{"compound": "sinoite (Si₂N₂O)", "system": "defect pair of a substitutional F impurity at the O site and a substitutional Al impurity at the Si site, charge -1, spin 1/2, about C1 symmetry, nucleus: Si with 1 O at 1.63 Å and 3 N at 1.71 to 1.73 Å, 3.1 Å from the atom with the most spin", "method": "r²SCAN on HSE06 geometries", "remark": "this charge is never the stable one; the isotropic part lacks core polarization", "isotropic hyperfine constant a(²⁹Si) [MHz]": -35.6, "b(²⁹Si) (A∥ = a + 2b) [MHz]": -2.73}
{"compound": "HfSiO₄ in the amorphous state", "system": "reaction Si-O + HBr → Si-Br + H-O of one molecule with one Si-O bond, transition state for attack on a representative 1.62 Å Si–O bond, attacked Si coordinated by 4 O, leaving O by 2 Si at 138° to that bond", "method": "r²SCAN+rVV10", "remark": "a learned potential made the glass", "atoms-in-molecules (AIM) charge on the Si undergoing attack [e]": 3.16, "q_Bader(leaving O) [e]": -1.55, "q_Bader(Br of the molecule) [e]": -0.60, "partial charge (Bader) on the transferred H [e]": 0.62}
{"compound": "F-43m InP containing 3.1×10²⁰ cm⁻³ of N_P defects (1.56% of P sites)", "system": "host at its undoped r2SCAN+rVV10 lattice constants, with regularly spaced neutral dopants", "method": "DFT-r2SCAN", "remark": "not checked against measurements", "average relative lattice constant change expected on relaxing the supercell [%]": -0.241, "doping-induced linear strain coefficient β (ε = βN) [Å^3]": -7.85, "calculated lattice-strain contribution to the doping-induced band gap change [eV]": 0.042}
{"compound": "4H-SiC", "space_group": "P63mc", "system": "Ga on C's site, 4H polytype, hexagonal (h) C site, neutral, 1 unpaired electron, 1e20 defects/cm³", "method": "PBEsol (partly with r²SCAN force constants) + T-matrix and Boltzmann transport", "remark": "the same calculation in r2SCAN missed its lab check; leaves out scattering by the defect's spin or reorientation; rough, as its electronic state depends on the k-points; sensitive to a small gap between the defect's levels", "mean rate of pure mass-difference scattering of phonons by defects at 2 THz [ns⁻¹]": 0.40, "mean rate of pure mass-difference scattering of phonons by defects at 3 THz [ns⁻¹]": 2.6, "mean rate of pure mass-difference scattering of phonons by defects at 4 THz [ns⁻¹]": 12, "mean rate of pure mass-difference scattering of phonons by defects at 6 THz [ns⁻¹]": 190, "mean rate of pure mass-difference scattering of phonons by defects at 8 THz [ns⁻¹]": 90, "mean rate of pure mass-difference scattering of phonons by defects at 12 THz [ns⁻¹]": 63}
{"compound": "lone Co adatom on 1.5% biaxially compressed Pt(111)", "method": "r²SCAN+rVV10", "adatom–Pt bond length (shortest) at the lowest-barrier diffusion transition state [Å]": 2.37, "transition-state height above the clean surface's topmost atom, for the lowest-barrier hop [Å]": 1.85, "net atomic charge from Bader analysis at the saddle of the easiest hop [e]": 0.65, "magnitude of the adatom's Hirshfeld spin moment at the transition state of the lowest-barrier hop [μB]": 2.44}
{"compound": "gas-phase oxidative addition Ir(EtCp)(CO) + SiH2Cl2 → Ir(SiH2Cl)(EtCp)Cl(CO)", "method": "PW6B95-D3(BJ)//ωB97X-D3(BJ)", "remark": "the same calculation in ωB97M-V missed its lab check on transition metals' reaction enthalpies; strong spin-orbit coupling is left out", "ΔrH(298 K) [kJ mol⁻¹]": -223.7}
{"compound": "Re", "space_group": "P63/mmc", "system": "free-standing 0.42 nm thick (10-11) film, 4 atomic layers, both faces Re-terminated and cut 0.35 Å above the next layer, 300 K, current along [1-210]", "method": "RPBE on rescaled r²SCAN geometries", "remark": "not checked against measurements", "conductance per unit width in the ballistic limit [G₀/nm]": 7.27, "ballistic conductance per unit cross-sectional area [×10¹⁵ S/m²]": 1.33, "ballistic G/A as a fraction of the bulk value": 1.20, "electrical conductivity normalized to the bulk value for the same constant relaxation time": 0.828}
{"compound": "amorphous In-Ga mixed oxide with a molar In-to-Ga ratio of 1:5", "system": "O atom (neighbours Ga at 1.81 Å (which has 4 O), Ga at 1.91 Å (4 O), Ga at 2.01 Å (6 O); 3.63 Å from the defect) at an O vacancy (charge 0; the missing O was bonded to 3 Ga; nearest metals Ga at 1.4 Å, Ga at 1.8 Å, Ga at 2.2 Å, Ga at 3.4 Å and Ga at 3.4 Å)", "method": "r²SCAN with half a core hole", "remark": "such values missed their lab check; a learned potential made the glass", "O K-edge XAS onset shift vs. the same atom in the defect-free structure [eV]": -0.07, "O K-edge XANES centroid shift (same atom, with defect minus without) [eV]": -0.17}
{"compound": "AlH(CH₃)F* dissociation into AlHF* and CH₃* on the Al/Ru-terminated RuAl(110) surface", "method": "rev-vdW-DF2", "remark": "this method puts whole depositions too far uphill", "reaction energy relative to isolated adsorbed species, without coadsorbate interactions [eV]": -0.21}
{"compound": "bare rutile SnO₂ (110) slab", "system": "recoil ejection of Sn from the surface, 16.08 eV primary knock-on atom Sn, 1.59 Å deeper than the outermost atom, 5 Sn–O bonds to the slab, directed along the normal toward vacuum, 1.29 nm² cell, 0 K, one simulation", "method": "r²SCAN molecular dynamics", "Sn rise (t = 89.61 fs) [Å]": 3.52, "Sn rise (t = 110.61 fs) [Å]": 4.03, "Sn rise (t = 134.61 fs) [Å]": 4.54}
{"compound": "fluorinated wurtzite ZnO(10-10) with 11.9 F per nm²", "system": "reacted AlCl3 (split into AlCl2 (on F and O) and Cl (on Zn)), adsorption density 0.75 nm⁻²", "method": "r²SCAN on r²SCAN+rVV10 geometries", "remark": "the surface is metastable, as it has a lower form; other products may be lower", "E_vac(with adsorbate) − E_vac(without adsorbate) [eV]": 0.06}
{"compound": "Ga1 P1", "system": "defect pair of a substitutional Si impurity at the Ga site and a substitutional O impurity at the P site, charge -1, spin 1/2, about C1 symmetry, nucleus: Ga with 3 P at 2.42 to 2.57 Å and 1 Ga at 2.81 Å, 2.81 Å from the atom with the most spin", "method": "r²SCAN on HSE06 geometries", "remark": "this charge is never the stable one; the isotropic part lacks core polarization; in a test radical the isotropic part was over 25% off the all-electron value", "⁶⁹Ga isotropic hyperfine coupling [MHz]": 1959, "b(⁶⁹Ga) (axial hf term, A∥ = a + 2b) [MHz]": 19.1}
{"compound": "amorphous 1:4:1 indium-gallium-zinc oxide", "system": "O atom (bonded to 1 In and 2 Ga; 2.98 Å from the defect) at interstitial H (charge -1; as H on metal; nearest metals Ga at 1.8 Å, In at 1.9 Å, Ga at 2.2 Å, Ga at 3.2 Å and Ga at 3.3 Å)", "method": "LAK on r²SCAN geometries", "remark": "such values missed their lab check; a learned potential made the glass; usually not the lowest form at this charge; includes a lasting rearrangement of the glass", "¹⁷O quadrupole coupling constant (C_Q) [MHz]": -5.61}
{"compound": "rutile MgF2", "space_group": "P42/mnm", "system": "Ca on Mg's site", "method": "DFT-r2SCAN", "minimum Ca–F interatomic distance in charge state 0 [Å]": 2.18, "Ca dopant offset from the lattice site at q = 0 [Å]": 0.00}
{"compound": "cubic BN", "system": "defect pair of a H interstitial and a H interstitial, charge 0, C3v symmetry, local vibrational mode: the 3rd highest of 3, a bend or wag of H across its bond to B, 2-fold degenerate", "method": "PBEsol at r²SCAN's lattice", "harmonic vibrational frequency [cm-1]": 1829}
{"compound": "gaseous SiHClI2", "system": "name: chlorodiiodosilane", "method": "binary-encounter-Bethe (BEB) theory on G0W0 levels//ωB97X-D3(BJ)", "remark": "not checked against measurements", "electron energy E_max at peak ionization cross section [eV]": 58}
{"compound": "reaction MoCp2Cl2* → Mo(cyclo[CCHCHCHCH])CpCl2* + H* on Mo(110) precovered with 11.4 O per nm²", "system": "slab area 1.75 × 10⁻¹⁴ cm² per cell", "method": "r²SCAN+rVV10//rev-vdW-DF2", "remark": "the same calculation in rev-vdW-DF2 missed its lab check on clean surfaces' barriers; the layer has a lower arrangement that the search missed; the layer rearranges into a higher form than its reference, and a lower one may exist; any barrier to entering the layer is left out", "TS energy vs. gas-phase reactant [eV]": -1.59}
{"compound": "gas-phase dissociative electron attachment e⁻ + AlMe2(NC4H8) → AlMe2⁻ + NC4H8", "system": "ligand: pyrrolidino", "method": "ωB97M-V//ωB97X-D3(BJ)", "remark": "not checked against measurements", "thermochemical threshold Eth(0 K) [eV]": 3.18}
{"compound": "In1 P1", "system": "C interstitial, charge state 0, 2 unpaired spins, defect concentration 1e20 cm⁻³", "method": "PBEsol (partly with r²SCAN force constants) + T-matrix and Boltzmann transport", "remark": "the same calculation in r2SCAN missed its lab check; leaves out scattering by the defect's spin or reorientation", "κL at 200 K [W/m·K]": 27.0, "κL at 400 K [W/m·K]": 15.1, "κL at 600 K [W/m·K]": 10.4}
{"compound": "amorphous 3:1:1 indium-gallium-zinc oxide", "system": "O atom (bonded to 1 In, 1 Ga and 1 Zn at 1.83 to 2.16 Å), quenched, defect-free, sample ID 6", "method": "HSE06 on r²SCAN geometries", "remark": "such values missed their lab check; a learned potential made the glass", "¹⁷O quadrupole coupling constant (C_Q) [MHz]": 3.06}
{"compound": "AlN(10-10), with one F on each top Al and one H on each top N", "system": "etch step *Al + *NH2 + HBr(g) → *Al-Br + NH3(g) (HBr turning NH2 into NH3; once the site has reacted with 1 HBr), 0.93 nm² cell", "method": "rev-vdW-DF2//r²SCAN+rVV10", "remark": "not checked against measurements; the reference surface relaxed to a lower form", "initial-state adsorption energy Ead (negative for binding) [eV]": -0.38}
{"compound": "Ti(CH₃)Cl₃/SiH₄ process 5 Ti(CH₃)Cl₃ (gas) + 18 SiH₄ (gas) -> Ti₅Si₃ (solid) + 15 SiH₃Cl (gas) + 11 H₂ (gas) + 5 CH₄ (gas)", "method": "rev-vdW-DF2", "remark": "this method missed its lab check, putting depositions too far uphill", "ΔEel for the reaction [eV]": -3.50, "ΔrG at 200 °C, pi = 1 bar for every gas [eV]": -7.11, "ΔrG at 300 °C, pi = 1 bar for every gas [eV]": -7.89, "ΔrG at 400 °C, pi = 1 bar for every gas [eV]": -8.71}
{"compound": "bare β-Si3N4(0001)", "system": "C atom (bonded to 3 H and C; one of 2 alike) of intact adsorbed AlMe2(OiPr), coverage 0.67 per nm²", "method": "HSE06 ΔSCF on r²SCAN+rVV10 geometries", "remark": "not checked against measurements; the surface is metastable, as it has a lower form; at best metastable, as a reacted form is lower", "C 1s XPS chemical shift vs. C bonded to 3 H and one C in gaseous Me2Al(OiPr) [eV]": 0.78}
{"compound": "bilayer WSSe along the AbA BcB → AbA CaC sliding path (bottom layer Se-W-S, top layer S-W-Se, read upward)", "system": "under +4% biaxial strain, stacking listed bottom to top, anions in uppercase", "method": "DFT (LDA)", "remark": "the same calculation in r2SCAN+rVV10 missed its lab check", "Frenkel–Kontorova soliton width for a shear wall [nm]": 3.31}
{"compound": "amorphous In-Ga-Zn oxide (In:Ga:Zn = 4:2:3)", "system": "Ga atom (bonded to 4 O; 3.69 Å from the defect) at an O vacancy with one H 2.2 Å away (charge -1; as H on metal; the missing O was bonded to 2 In and 2 Ga; the metals nearest to the vacant site are In at 1.5 Å, Zn at 1.7 Å, In at 2.3 Å, Ga at 2.8 Å and Ga at 3.7 Å)", "method": "LAK on r²SCAN geometries", "remark": "such values missed their lab check; a learned potential made the glass; metals trap two of the electrons, and in HSE06 such forms are almost never as stable as charge +1; the sign means little, as η is near 1", "⁷¹Ga C_Q [MHz]": -17.8}
{"compound": "sapphire (Al₂O₃)", "system": "defect pair of a substitutional Ga impurity at the Al site and a substitutional F impurity at the O site, charge 0, spin 1/2, about C1 symmetry, nucleus: O with 3 Al at 1.85 to 1.98 Å and 1 Ga at 2.02 Å, 2.02 Å from the atom with the most spin", "method": "r²SCAN on HSE06 geometries", "remark": "this charge is never the stable one", "¹⁷O CQ [MHz]": 2.17, "integrated spin magnetization in the atom's Voronoi volume [electrons]": 0.012}
{"compound": "amorphous In-Ga mixed oxide with a molar In-to-Ga ratio of 3:1", "system": "O atom (bonded to 3 In; 2.57 Å from the defect) at an O vacancy holding two H (charge +2; as one H on metal and a hydroxyl; the missing O was bonded to 2 In and 2 Ga; nearest metals Ga at 1.8 Å, In at 2.4 Å, Ga at 2.4 Å, In at 2.4 Å and Ga at 3.4 Å)", "method": "DFT-r2SCAN", "remark": "such values missed their lab check; a learned potential made the glass", "¹⁷O quadrupole coupling constant (C_Q) [MHz]": 4.60, "quadrupole asymmetry parameter η": 0.44}
{"compound": "Zn₂SnO₄ (P₄₁₂₂) with 6.25% of the Zn sites occupied by Si (1.5×10²¹ cm⁻³)", "system": "neutral dopants periodically arranged on sites of symmetry 2 with 4-fold oxygen coordination, undoped lattice constants from r2SCAN, SOC omitted", "method": "TASK on r²SCAN geometries", "remark": "the same calculation in HSE06 missed its lab check; another form is close in energy, and other methods may prefer it", "optical effective mass for E ∥ c (pure host, rigid bands, equal electron count) [m_0]": 0.599, "Drude effective mass transverse to the c axis of the dopant-free host with the same number of electrons in rigid bands [m_0]": 0.630}
{"compound": "initially clean (100) surface of NbN after 2.6 N per nm² have each been replaced by 3 F", "system": "periodic surface cell, 0.78 nm² in area", "method": "r²SCAN+rVV10", "mean Bader charge before modification of surface Nb bonded to 1 F of the added atoms [e]": 1.81, "average Bader charge on surface Nb atoms with 1 added F, after surface modification [e]": 2.04, "mean d(Nb–N) of intact back bonds, pre-modification, surface Nb receiving 1 added F [Å]": 2.186, "⟨d(Nb–N)⟩ of the intact back bonds after modification for surface Nb bonded to 1 of the added F atoms [Å]": 2.203}
{"compound": "amorphous 3:1:2 indium-gallium-zinc oxide", "system": "O atom (bonded to 3 In and 1 Zn; 3.99 Å from the defect) at an O vacancy holding two H (charge +2; as one H on metal and a hydroxyl; the missing O was bonded to 1 In and 2 Zn; nearest metals Zn at 1.9 Å, Zn at 2.0 Å, In at 2.1 Å, In at 3.3 Å and Ga at 3.4 Å)", "method": "DFT-r2SCAN", "remark": "such values missed their lab check; a learned potential made the glass", "¹⁷O quadrupole coupling constant (C_Q) [MHz]": 0.86, "quadrupole asymmetry parameter η": 0.87}
{"compound": "α-cristobalite SiO2(101) with 4.9 single silanols per nm²", "system": "O atom (in C5H15N2O3Sn; bonded to C and O) of the adsorbed product of the step O-SnMe(NMe2)2* + O3 → O-Sn(NMe2)2(OOOMe)* (earlier: SnMe(NMe2)3 binds at O-H and loses NMe2 as HNMe2), coverage 0.61 per nm²", "method": "PBEsol ΔSCF on r²SCAN+rVV10 geometries", "remark": "its lab check passed, but had no case like this; the product may have lower forms", "O 1s binding energy (referenced to the vacuum level of the adsorbate-free surface, calibrated to one measured line) [eV]": 539.72, "O 1s chemical shift referenced to the substrate's own O 1s line [eV]": 1.77}
{"compound": "adsorbed antimony cluster of 5 atoms on clean GaAs(110)", "system": "unreacted with the surface", "method": "DFT-PBEsol", "remark": "the same calculation in r2SCAN+rVV10 missed its lab check; the flat form isn't level", "E(heaped or upright) − E(flat-lying) [eV]": -0.20}